DFT-r2SCAN run on O vacancy whose neighbors include 2 N in place of 2 O, near the interface of a-Al2O3 on a-In3GaZn2O8, in the amorphous In3GaZn2O8, 0.4 Å away from interface 1 (remark: one site in one model; the glass itself may hold the carrier; involves a charge at which two N have bonded as N2 or its anion; includes a wider rearrangement of the stack; an unsure charge correction; the same calculation in HSE06 missed its lab check) finished: (+6/+5) charge transition level above the a-In3GaZn2O8 VBM = 0.23 eV, (+5/+1) charge transition level above the a-In3GaZn2O8 VBM = 0.81 eV
r2SCAN on HSE06 geometries run on zinc-blende Si0.5Ge0.5 in F-43m, Zn_i, an ordered alloy, charge +1, spin 1/2, about Td symmetry, nucleus: Si with 4 Ge at 2.41 to 2.47 Å and 1 Zn at 2.50 Å, 2.5 Å from the atom with the most spin, mean of 4 alike finished: net unpaired spin inside the atomic Voronoi polyhedron = 0.024 electrons
r2SCAN on r2SCAN+rVV10 geometries run on non-crystalline LaAlO3, reaction La-O + H2 → La-H + H-O of one molecule with one La-O bond, attack at the La of one LaO7 unit, on a typical 2.64 Å bond whose leaving O is linked to 2 Al and 1 La at 92° and 113° to it (remark: not checked against measurements; a learned potential made the glass; other bonds change too; the search is unsure in glasses with a metal) finished: energy of the molecular precursor state relative to the gas-phase molecule plus the empty glass = 0.25 eV
HSE06 on r2SCAN geometries run on crystalline Si3Ge (P-4m2) with 3.8×10²⁰ cm⁻³ of In impurities at 3.12% Ge-site occupancy, non-SOC calculation, ordered alloy host at its undoped r2SCAN lattice constants, periodic neutral impurity array (remark: this method missed its lab check) finished: calculated change in E_g with doping (host-like valence edge to host-like conduction edge) = -0.130 eV